Simulation summary

HSE06@PBE gives ordered In0.5Ga0.5Te in P-6m2 a calculated band gap of 0.7 eV.
HSE06@PBE gives HfGeO4 in I41/a a calculated band gap of 6.2 eV.
In experiments on Sn (α (gray tin)), the band gap is 0.0 eV. GGA-PBEsol gives simple cubic tin (Pm-3m starting model) a calculated band gap of 0.0 eV.
r²SCAN gives ordered Sn0.125Si0.875C in P3m1 a calculated band gap of 1.2 eV.
PBE0@PBE gives Zr5SiN8 in I-4 a calculated band gap of 3.2 eV.
In experiments on unstrained Si3N4 (γ, spinel, Fd-3m), the band gap is 5.05 eV. HSE06@PBE predicts that β-Si3N4 in P63/m (+1.5% uniaxial strain along [0001]) has a calculated band gap of 5.4 eV.
HSEsol predicts that ZrBeSi in P63/mmc (-3% biaxial strain in the (11-20) plane) has a calculated band gap of 0.0 eV.
HSE06@PBE predicts that CaMgOS in R3m (at 2.5 GPa) has a calculated band gap of 3.4 eV.
Experiment gives unstrained CaI2 (P-3m1) a band gap of 6.0 eV. LDA (VWN) gives calcium iodide in P63mc (fixed CdI2 cell) a calculated band gap of 3.0 eV.
rSCAN gives GaIn5N6 in Cm (remark: doubtful: the gap is so narrow that the bands may be crossed or inverted) a calculated band gap of 0.1 eV.
HSE gives a sheet of B2PN (+1.6% uniaxial strain along a shortest lattice vector) a calculated band gap of 2.9 eV.
GGA-PBE gives InGaPAs in Cm (-2.25% biaxial strain in the (001) plane) a calculated band gap of 0.2 eV.
PBE+D3(BJ) gives ordered GaTe0.25Se0.5S0.25 in P3m1 a calculated band gap of 0.3 eV.
HSE03 predicts that ordered MgS0.625Se0.375 in P3m1 has a calculated band gap of 3.5 eV.
PW91 predicts that ScBiAl2O6 in R32 has a calculated band gap of 2.5 eV.
GGA-PBE gives In2Ni3Cu in P-6m2 (biaxially strained by +0.5% in the (0001) plane) a calculated band gap of 0.0 eV.